Within PBE, rhombohedral ordered In0.5Ga0.5Sb [No. 166] is found to have a D(E) averaged from about 0.2 eV below to about 0.2 eV above E_F of 0.615 states/eV per atom and a mean magnitude of the group velocity on the Fermi surface of 8.608 10⁵ m/s.

PtNiGe2 [P21/m] (+1% biaxial strain in the (001) plane) was studied in PW91, where its D(E) averaged from about 0.2 eV below to about 0.2 eV above E_F equals 0.373 states/eV per atom.

Within PBE, Pt [Im-3m] is found to have a D(E) averaged from about 0.2 eV below to about 0.2 eV above E_F of 0.995 states/eV per atom, a mean magnitude of the group velocity on the Fermi surface of 6.679 10⁵ m/s and an energy relative to fcc of 93.49 meV per atom.

Within PBEsol, rock-salt SnAs [Fm-3m] is found to have a D(E) averaged from about 0.2 eV below to about 0.2 eV above E_F of 0.320 states/eV per atom and a mean magnitude of the group velocity on the Fermi surface of 14.83 10⁵ m/s.